Q: What does r²SCAN give for TiWGe2Si2 [F222]?
A: The net moment is 0.0 μB/atom.

Task: estimate the HSEsol result for Ag3HgPO4 [P2].
Answer: net moment 0.0 μB/atom

Q: What does r²SCAN give for ordered Sc0.125Al0.875N [Pm]?
A: The net moment is 0.0 μB/atom.

Task: estimate the r²SCAN result for TiV2Pt [P4_2/mmc].
Answer: net moment 0.0 μB/atom

Q: What does r²SCAN give for YNiBeB [Cmcm]?
A: The net moment is 0.0 μB/atom.

Q: What does r²SCAN give for Pt7I8Br6 [Cmce]?
A: The net moment is 0.0 μB/atom.

Q: What does r²SCAN give for CuBe2BS4 [I-4]?
A: The net moment is 0.0 μB/atom.

Q: What does r²SCAN+U give for HgNiMn2O6 [R3]?
A: The net moment is 0.0 μB/atom.

Q: What does r²SCAN give for β-calcium orthosilicate [P2_1/c]?
A: The net moment is 0.0 μB/atom.

Q: What does r²SCAN give for CoBO3 [Ama2]?
A: The net moment is 0.0 μB/atom.

Q: What does r²SCAN give for Mn2Ni8Ga4AlSi [R-3m]?
A: The net moment is 0.0 μB/atom.

Q: What does GGA-PBEsol give for CaMgNi2H6 [Fm-3m]?
A: The net moment is 0.0 μB/atom.

Task: estimate the r²SCAN+U result for Mg4VO5 [C2/m].
Answer: net moment 0.0 μB/atom

Q: What does r²SCAN give for CaTaNbO4 [Pmc21]?
A: The net moment is 0.0 μB/atom.

Task: estimate the r²SCANh result for NdTiNbO6 [P3] (remark: 4f moments left out).
Answer: net moment 0.0 μB/atom

Task: estimate the HSE06+D3 result for disodium sulfite [P-3].
Answer: net moment 0.0 μB/atom

Q: What does r²SCAN give for Tm8SiP6 [Fm-3m] (remark: 4f moments left out)?
A: The net moment is 0.0 μB/atom.

Q: What does GGA-PBEsol give for NbMoCN [Pmm2]?
A: The net moment is 0.0 μB/atom.

Task: estimate the r²SCAN result for LuCu4Sc3O4Se4 [P4mm].
Answer: net moment 0.0 μB/atom

Task: estimate the r²SCAN result for Ti3ReO8 [P2/m].
Answer: net moment 0.0 μB/atom

Q: What does r²SCAN+rVV10 give for InAlTe2ICl [P3m1]?
A: The net moment is 0.0 μB/atom.

Q: What does HSE06+D3 give for (SOF3)(BF4) [P3m1]?
A: The net moment is 0.0 μB/atom.

Q: What does r²SCAN give for Ti4VC5 [R-3m]?
A: The net moment is 0.0 μB/atom.

Task: estimate the GGA-PBEsol result for LiPtGa [P-3m1].
Answer: net moment 0.0 μB/atom